DFT results

formula	space group	functional	result
RuPtGa2	No. 123	r²SCAN	Ru 4d partial density of states at the Fermi level per eV per Ru atom 0.49; Pt 5d partial density of states at the Fermi level per eV per Pt atom 0.11; Ga 4s partial density of states at the Fermi level per eV per Ga atom 0.062; Ga 4p partial density of states at the Fermi level per eV per Ga atom 0.10
Sr2Ru2Ge2C	No. 12	r²SCAN	Sr 4d partial density of states at the Fermi level per eV per Sr atom 0.24; Ru 4d partial density of states at the Fermi level per eV per Ru atom 0.44; Ge 4s partial density of states at the Fermi level per eV per Ge atom 0.029; Ge 4p partial density of states at the Fermi level per eV per Ge atom 0.24; C 2p partial density of states at the Fermi level per eV per C atom 0.14